First-principles data

Task: estimate the PET-OMat-S (machine-learned potential) result for trigonal WTa3Co7Cu (P3m1, #156) (remark: without LO-TO splitting).
Answer: highest zone-center phonon frequency 367 cm-1

Task: estimate the GGA-PBEsol result for orthorhombic ThSeF2 (Pmmn, #59).
Answer: transverse speed of sound in a polycrystal 2.289 km/s and elastic Debye temperature 297.6 K

Q: What does GGA-PBEsol give for V5NiSi2 (P-4m2)?
A: The lowest optical phonon at the zone centre (negative if imaginary) is 156.6 cm⁻¹.

Q: What does SevenNet-l3i5 (machine-learned potential) give for Pd3CoPtNi5 (Pm) (+3% biaxial strain in the (001) plane, other dimensions held)?
A: The energy relative to the unstrained cell is 29.65 meV/atom and the mean in-plane stress, positive in tension is 11.22 GPa.

Task: estimate the GGA-PBEsol result for hexagonal Co4RuNi (P-6m2, #187).
Answer: transverse speed of sound in a polycrystal 3.499 km/s and elastic Debye temperature 522.6 K

Q: What does r2SCAN+D3(BJ) give for AsS2 (C2/m) (+2% uniaxial strain along [010])?
A: The mean electron effective mass is 0.59 m_e.

Task: estimate the HSE result for monoclinic Pb4SSe2Te (C2/m, #12) ((001) in-plane biaxial strain of +0.75%).
Answer: calculated smallest direct gap 0.838 eV

Task: estimate the HSE12s result for orthorhombic Ag7Cu (Fmmm, #69).
Answer: density of states within about 0.2 eV of the Fermi level 0.252 states/eV per atom